Calculated properties

According to r2SCAN+D3(BJ), a (100)-oriented surface of Mg3RuC4 (Immm) (8.5 Å film) has an electronic density of states near the Fermi level (within about 0.2 eV) of 0.301 states/eV per atom.

At the DFT (PBE) level, AgPdMn2As2 (P-4m2) (remark: not the ground state) shows an electronic density of states near the Fermi level (within about 0.2 eV) of 0.528 states/eV per atom, a DOS spin polarization near EF of -30.03 % and a maximum local spin moment of 4.165 μB.